Task: estimate the r2SCAN result for a neutral vacancy on the Ag sublattice (next to 7 Ag and 5 Al) in Ag-Al compound Ag4Al3 in Immm (35-atom cell).
Answer: average outward relaxation of the first-neighbor shell around the defect -0.051 Å and largest displacement of a host atom 0.113 Å

Task: estimate the MS0 result for SrCa4Ag2 in P21/m.
Answer: mean density of states in a window of roughly ±0.4 eV centred on EF 0.792 states/eV per atom

Task: estimate the PET-OMat-S (machine-learned potential) result for Zr2Ti2C3 in C2/m.
Answer: E_form -0.84 eV/atom

Task: estimate the HSE06 result for Y at the Nb position (7-fold site) in niobium selenide (Nb5Se4) in I4/m (1 in 15) (remark: doubtful: it includes the strain energy of another functional's geometry).
Answer: ΔE_sub -0.96 eV

Q: What does r²SCAN+SOC give for the (010) surface plane of Nb-Mo-Ru compound Nb3Mo2Ru in Cmmm (6.7 Å film) (remark: doubtful: it includes the strain energy of another functional's geometry)?
A: The specific surface energy is 2.73 J/m².

Task: estimate the TM result for NiAl2 in Immm.
Answer: mean density of states in a window of roughly ±0.2 eV centred on EF 0.275 states/eV per atom and avg. Fermi velocity vF 7.347 10⁵ m/s

Q: What does WC give for the Ti-Cr-Ir compound Ti2CrIr in P4/mmm (remark: doubtful: it includes the strain energy of another functional's geometry)?
A: The E_form is -0.55 eV/atom.

Task: estimate the PBEsol result for Cd at the Mg position in Mg-La-Cu-Ga compound MgLaCuGa2 in I-4m2 (1 in 5).
Answer: ΔE_sub -0.09 eV

Task: estimate the PBEsol result for the (10-10) surface of La3BiSe2 in P-3m1 (7.6 Å film) (remark: doubtful).
Answer: mean density of states in a window of roughly ±0.2 eV centred on EF 0.685 states/eV per atom

Task: estimate the PBEsol result for a neutral vacancy on the N sublattice (site 1 of 3) in barium iron nitride (BaFeN3) in P-1 (30-atom cell).
Answer: net spin magnetization integrated over the cell 0.997 Bohr magnetons and maximum spin magnetic moment on a single atom 1.020 Bohr magnetons

Task: estimate the r2SCAN result for the (101) surface plane of lanthanum gold oxide (LaAuO) in P4/nmm (7.0 Å film).
Answer: specific surface energy 0.69 J/m²

Task: estimate the mBJ result for cesium strontium bismuth oxide (CsSr2BiO5) in Immm.
Answer: calculated bandgap 2.48 eV

Task: estimate the r2SCAN result for F substituting for O (next to 3 Al and 1 Mg) in Mg2GaAl3O8 in R3m (1 in 32).
Answer: a-axis lattice constant 5.749 Å, unit-cell parameter c 14.27 Å, ⟨d⟩ from the doped site to its 4 NNs 2.110 Å and relative change in mean atomic volume 1.683 %

Q: What does r²SCAN+rVV10 give for Mn at the Cr position in sodium chromium selenide (NaCrSe2) in P-3m1 (1 in 9)?
A: The ΔE_sub is 0.51 eV.

Task: estimate the r2SCAN result for Fe substituting for Co (6-fold site) in Co2Al5 in P63/mmc (1 in 8).
Answer: a-axis lattice constant 7.611 Å, unit-cell parameter c 7.547 Å, ⟨d⟩ from the doped site to its 6 NNs 2.329 Å and relative change in mean atomic volume 0.304 %

Task: estimate the MS0 result for a neutral vacancy on the Ti sublattice in iron titanium oxide (FeTi2O5) in P-1 (32-atom cell).
Answer: net spin magnetization integrated over the cell 0.000 Bohr magnetons and maximum spin magnetic moment on a single atom 4.118 Bohr magnetons

Task: estimate the vdW-DF-cx result for the (110) surface plane of Hf-Ir-Cu-Al compound HfIrCuAl in F-43m (11.0 Å film).
Answer: mean density of states in a window of roughly ±0.2 eV centred on EF 0.515 states/eV per atom

Q: What does PBEsol give for Cd at the Mn position in Mn-Fe-Al compound MnFe2Al in I4/mmm (1 in 8)?
A: The a-axis lattice constant is 3.989 Å, the unit-cell parameter c is 5.636 Å, the ⟨d⟩ from the doped site to its 8 NNs is 2.528 Å and the relative change in mean atomic volume is 2.345 %.

Task: estimate the HSE06 result for the (11-20) surface plane of Y-Ni-Ga-Al compound YNi4Ga2Al in R-3m (6.0 Å film).
Answer: mean density of states in a window of roughly ±0.2 eV centred on EF 0.433 states/eV per atom

Task: estimate the r²SCAN+SOC result for the (110) surface of TiNbCN in I41md (4.6 Å film).
Answer: work function Φ 3.64 eV

Task: estimate the r2SCAN result for the (010) surface plane of cesium palladium sulfide (Cs2PdS2) in Immm (18.4 Å film).
Answer: electron affinity χ 3.05 eV

Q: What does HSE06 give for the Ta-Nb-Cr compound TaNb3Cr3 in P6mm?
A: The E_form is 0.48 eV/atom.

Q: What does PBEsol give for Sr4TeS3 in Pm-3m?
A: The direction-averaged hole mass mh (harmonic mean) is 0.402 m0, the Voigt–Reuss–Hill shear modulus is 29.95 GPa, the Young's modulus E in the Hill approximation is 74.01 GPa, the ω_max(Γ) of the simulation cell is 194.6 cm⁻¹, the ΔE_mix vs. Fm-3m SrTe and Fm-3m SrS is 84.31 meV atom⁻¹ and the isotropic Poisson ratio (VRH) is 0.235.

Task: estimate the vdW-DF3-opt2 result for zirconium zinc antimonide (ZrZn2Sb) in I-4m2 (remark: doubtful: it includes the strain energy of another functional's geometry).
Answer: E_form -0.33 eV/atom